Computed values

Compound	System	Functional	²⁷Al quadrupolar coupling constant [MHz]	η	Local spin population from Voronoi analysis [electrons]	s-orbital spin population in the atom's PAW sphere [electrons]	Atomic p spin population ρ_p (PAW sphere) [electrons]	Integrated d spin density inside the atomic PAW sphere [electrons]
alpha-Al2O3	substitutional Bi on the Al site, charge -1, spin 1/2, about C3 symmetry, nucleus: Al with 6 O at 1.91 to 1.93 Å, 3.12 Å from the atom with the most spin	HSE06 hybrid DFT	1.87	0.00	0.000	-0.001	-0.001	-0.001